Calculated properties

We ran r2SCAN ΔSCF on r2SCAN+rVV10 geometries on a surface Hf atom (bonded to 5 O and N, and to S of the adsorbate; 1.2 Å below the adsorbate-free surface's top heavy atom) beside intact adsorbed EtSH on amino-functionalized (001) facet of monoclinic-phase HfO2, carrying 3.8 NH2 bridges and 3.8 OH bridges per nm² (at a coverage of 0.95/nm²) (remark: its lab check passed, but had no case like this; the surface is metastable, as it has a lower form; less sure for a transition metal in a compound) and found that its core-level Hf 4f7/2 binding-energy shift (relative to the substrate's own line) is -0.20 eV, its initial-state part of the Hf 4f7/2 shift (relative to the substrate's own line) is -0.28 eV and its final-state (screening) part of the Hf 4f7/2 shift (relative to the substrate's own line) is 0.08 eV.